DFT results

AlAsHNa in P6₃mc by PBEsol => shear modulus (Hill average) 25.13 GPa, Young's modulus (Hill average) 61.48 GPa, elastic constant C11 98.32 GPa, elastic constant C12 30.26 GPa, elastic constant C13 17.26 GPa
Ba₂BiNa₂Sb in P4̄m2 by PBEsol => volume 40.8 Å³ per atom
Bi₄CdSr₄Zn in Cm by PBE0 => calculated band gap 0.93 eV
Fe6ZnGe in P4/mmm, -0.8% biaxial strain in the (001) plane by AM05 => magnetic moment 1.76 μB per atom
AgGaAl5 in P4/mmm by HSE06 (remark: doubtful) => density of states within about 0.2 eV of the Fermi level 0.349 states/eV per atom
TaGe2 in P6222, at 5 GPa by TM => density of states within about 0.2 eV of the Fermi level 0.369 states/eV per atom
MnO₃Si in R3̄, on the lattice of MnGeO3 by optB88-vdW => largest spin moment on one atom 4.416 μB
BiO₆PbPt in P312, -1.2% biaxial strain in the (0001) plane by SevenNet-0 (machine-learned potential) => energy relative to the unstrained cell 2.240 meV/atom, mean in-plane stress, positive in tension -1.998 GPa
4H-CSi, +1.5% biaxial strain in the (10-10) plane by r2SCAN+D3(BJ) => calculated band gap 2.41 eV; vs experiment: unstrained CSi (4H, P63mc): band gap = 3.26 eV (below 5 K)
defect chalcopyrite In₂Te₄Zn by HSE06 => calculated band gap 1.69 eV; vs experiment: band gap = 1.4 eV (indirect, photoconductivity)
Mg2V2O7 in P-1, -2% biaxial strain in the (010) plane by r2SCAN => energy relative to the unstrained cell 5.499 meV/atom, mean in-plane stress, positive in tension -3.677 GPa
ZnCd5S4Se2 in Cm by GW (G0W0@r2SCAN) => calculated smallest direct gap 2.022 eV
TiTa2N in P4/nmm by HISS => density of states within about 0.2 eV of the Fermi level 0.357 states/eV per atom
AgAl₅Y₃ in P6̄2m by rSCAN => formation energy -0.56 eV per atom
MgSiF6 in Fm-3m by LDA => formation energy -3.60 eV per atom
Cl₆Na₂PbSr in R3 by LDA => electron effective mass 1.18 electron masses
Ga3BN2P2 in Pm by optB86b-vdW (remark: doubtful: it includes the strain energy of another functional's geometry) => formation energy -0.34 eV per atom
CrB-type VB in Cmcm by r2SCAN => density of states within about 0.2 eV of the Fermi level 0.290 states/eV per atom, mean Fermi velocity 4.149 10⁵ m/s
ordered Zr₀.₅Ti₀.₅Se₂ in P2/m by HSE06 (remark: doubtful) => calculated smallest direct gap 0.627 eV
Ba₂OTe in P4/mmm by r2SCAN (remark: doubtful: the cell and its end members may not have kept one structure) => energy of mixing from BaO and BaTe in the Fm-3m structure 559.8 meV/atom
InGaAs2O8 in P-1 by r2SCAN => calculated smallest direct gap 1.536 eV
HfO₃Sn in R3m by HSE06+BSE => refractive index at 589 nm with excitons 2.564
Mg3Zr2 in R-3m, +1% biaxial strain in the (0001) plane by EAM (force field) => lowest optical phonon at the zone centre (negative if imaginary) 60.92 cm⁻¹
Zr6GaZn in P-6m2 by PBEsol => lowest optical phonon at the zone centre (negative if imaginary) 72.79 cm⁻¹
Al₂MgNiZn₂Zr₃ in Amm2 by r2SCAN => density 5.784 g/cm³, mean distance to the nearest neighbour 2.608 Å, lattice constant a 4.058 Å, lattice constant b 11.43 Å, lattice constant c 6.701 Å, mean distance from the Zn site to its 9 nearest neighbours 2.771 Å
ZnAl2S4 in R-3m by r2SCAN+D3(BJ) (remark: without LO-TO splitting) => highest zone-center phonon 598 cm⁻¹
CaGe₄Ir₄Sr in Cmmm, +1.5% biaxial strain in the (001) plane by SCAN => calculated band gap 0.00 eV
Au₂S₃Sn in Cc by vdW-DF-C09 (remark: doubtful: the gap is so narrow that the bands may be crossed or inverted) => calculated band gap 0.05 eV
Cd₃Pd₂ in P3̄m1 by PET-OMat-S (machine-learned potential) => volume 20.4 Å³ per atom
AlNbO₆Sr₂ in Fm3̄m by DSH => calculated band gap 5.67 eV
KZrSbO5 in C2/c by PBEsol => shear modulus (Hill average) 30.54 GPa, Young's modulus (Hill average) 79.96 GPa, Poisson's ratio (Hill average) 0.309, longitudinal speed of sound in a polycrystal 5.024 km/s, transverse speed of sound in a polycrystal 2.642 km/s
AgGa₂Zr in P4/mmm, at 1.5 GPa by HISS => lowest optical phonon at the zone centre (negative if imaginary) 98.07 cm⁻¹